When MgZn2Te3 (P31m, trigonal) is calculated with r2SCAN meta-GGA, the theoretical density is 4.913 g cm⁻³, the average nearest-neighbor distance ⟨dNN⟩ is 2.670 angstrom, the cell length a is 7.616 angstrom, the unit cell dimension c is 7.239 angstrom and the average distance from the Te site to its 4 nearest neighbors is 2.701 angstrom. We ran r²SCAN+rVV10 on W3Ag (Immm, orthorhombic) and found that its D(E) averaged from about 0.2 eV below to about 0.2 eV above EF is 0.625 states/eV per atom and its mean magnitude of the group velocity on the Fermi surface is 4.283 10⁵ m/s.